hydroxylated m-ZrO2(-111) at a bridging OH coverage of 4.5 nm⁻², surface Zr atom (bonded to 7 O, and to O of the adsorbate; 1.7 Å below the adsorbate-free surface's top heavy atom) beside intact adsorbed Si(OEt)4, surface coverage 0.75 nm⁻² by r2SCAN ΔSCF on r2SCAN+rVV10 geometries (remark: its lab check passed, but had no case like this; a bond of the surface opens; less sure for a transition metal in a compound) -> zirconium 3d5/2 core-electron binding energy shift (ΔCEBE) from the same level in the substrate 0.30 eV, initial-state term of ΔE_B(Zr 3d5/2) relative to the substrate line 0.26 eV, Zr 3d5/2 final-state shift vs. the substrate line 0.04 eV